Computed values

We ran hybrid DFT (HSE06) on O on the N site (site 1 of 2) in orthorhombic CaSiN2 [#33] (1 out of 16) and found that its calculated maximum bandgap in the neighbourhood of the Fermi energy is 4.419 eV and its calculated gap between the highest occupied and lowest unoccupied levels is 0.000 eV. Measurements on undoped CaSiN2 (orthorhombic, Pbca) find an optical gap of 4.16 eV (approximate value, diffuse reflection spectrum). We ran mBEEF on trigonal Sn2BaTe3 [#164] and found that its effective mass of electrons is 0.21 m_0. We ran PET-OMat-S (machine-learned potential) on monoclinic Sn2Si5C [#6] and found that its mean atomic volume is 20.9 Å3/atom. We ran optB88-vdW on Ga on the Pt site in orthorhombic Al3PtY4 [#25] (1 out of 4) and found that its N(E) within ~0.4 eV of E_F is 0.890 states/eV per atom. When monoclinic Al3Sc3N2O6 [#12] is calculated with evGW@r2SCAN, the calculated maximum bandgap in the neighbourhood of the Fermi energy is 5.629 eV and the calculated gap between the highest occupied and lowest unoccupied levels is 5.629 eV. When monoclinic Ga2Zn3Ag2 [#12] is calculated with DFT (r2SCAN), the calculated E_g is 0.00 eV. We ran DFT (r2SCAN) on orthorhombic ZnAg2F5 [#63] and found that its E_form is -1.68 eV/atom. We ran LC-ωPBE on neutral interstitial Ti in trigonal TiLiRb2Cl6 [#164] (30-atom supercell) (remark: doubtful) and found that its calculated maximum bandgap in the neighbourhood of the Fermi energy is 5.264 eV. When Y3Sc2InN6 [Cmmm] is calculated with vdW-DF-cx (remark: doubtful: it includes the strain energy of another functional's geometry), the E_form is -1.61 eV/atom. When a neutral missing Sr atom in monoclinic CuMg3Sr [#11] (60-atom simulation cell, with respect to the elemental phases) is calculated with PET-OMat-S (machine-learned potential), the ΔE_f is 1.78 eV. When monoclinic Cu2La2AsP [#12] is calculated with vdW-DF-cx, the N(E) within ~0.4 eV of E_F is 0.614 states/eV per atom. We ran r2SCAN-L on YSc2Sb3 [I4/mmm] and found that its N(E) within ~0.2 eV of E_F is 0.137 states/eV per atom. When TiRh3 [P63/mmc] is calculated with TASK, the N(E) within ~0.2 eV of E_F is 0.732 states/eV per atom. When the (100) surface of Sr5N2S2 [C2/m] (11.3 Å film) is calculated with hybrid DFT (HSE06), the mean nearest-neighbor separation is 2.651 Å, the distance between the top and bottom atomic planes of the slab is 8.865 Å and the shortest interatomic contact is 2.465 Å. When the (110) surface of Ta5WMo4 [P4/mmm] (9.0 Å film) is calculated with hybrid DFT (HSE06), the workfunction is 4.78 eV. We ran vdW-DF-cx on the (110) surface plane of cubic SnFeRuZr [#216] (film 11.1 angstroms in thickness) and found that its workfunction is 4.31 eV. When Ta on the Zr site in tetragonal Mn4ZrCaSi4 [#123] (1 out of 4) is calculated with DFT (r2SCAN), the length of lattice vector a is 3.798 Å, the unit cell dimension c is 10.52 Å, the mean dopant–neighbour distance over the 16 closest atoms is 3.038 Å and the relative variation of the volume per atom is -1.089 %. We ran DFT (PBEsol) on a neutral missing Ti atom (next to 6 Al and 6 Ti) in hexagonal AlTi2 [#189] (36-atom supercell) and found that its N(E) within ~0.4 eV of E_F is 0.982 states/eV per atom. When a neutral missing H atom in hexagonal Ca5P3H [#193] (36-atom simulation cell, with respect to the elemental phases) is calculated with hybrid DFT (HSE06) (remark: doubtful: it includes the strain energy of another functional's geometry), the ΔE_f is 1.19 eV. When SrMg4Ge3 [P4/mmm] is calculated with DFT (PBEsol), the N(E) within ~0.4 eV of E_F is 0.205 states/eV per atom. We ran RPA@r2SCAN on tetragonal AlReMn [#107] and found that its E_mix (ref. Mn2Al and Re2Al, both I4/mmm) is 7.893 meV per atom. When monoclinic MnCaCl4 [#10] is calculated with hybrid DFT (HSE06) (remark: doubtful), the effective mass of electrons is 1.09 m_0. We ran DFT (LDA) on Zn substituting for Ir in L10 VIr [P4/mmm] (1 in 16) (remark: doubtful: it includes the strain energy of another functional's geometry) and found that its substitution energy E_sub is 0.75 eV. When the (010) surface plane of orthorhombic CdMgO2 [#59] (film 9.0 angstroms in thickness) is calculated with HISS (remark: doubtful: it includes the strain energy of another functional's geometry), the surface energy per unit area is 0.77 J m⁻².